Within PBEsol, an InBiGaAlSb4(100) slab (I-4) (slab thickness = 6.4 Å) is found to have an electron affinity of 4.2 eV.
Within RPBE, an AuSbTe2(11-20) slab (R3m) (slab thickness = 4.1 Å) is found to have an electron affinity of 3.8 eV.
Within PBEsol, an orthorhombic Ta3N5(001) slab (slab thickness = 15.4 Å) is found to have an electron affinity of 3.6 eV.
a MgSnO2(010) slab (P21/m) (slab thickness = 3.5 Å) was studied in LDA, where its electron affinity equals 3.3 eV.
an ordered Zr0.5Hf0.5O2(001) slab (P2/c) (slab thickness = 5.3 Å) was studied in RPBE, where its electron affinity equals 1.6 eV.
The (11-20) surface of AuCrO2 (R-3m) (7.6 Å film) was studied in PBE, where its electron affinity equals 4.3 eV.
Within PBEsol, a β-Ge3N4(0001) slab (P63/m) (slab thickness = 7.7 Å) is found to have an electron affinity of 5.2 eV.
A sheet of PbGePBr (Pmn21) (1 layer) was studied in rev-vdW-DF2, where its electron affinity equals 4.6 eV.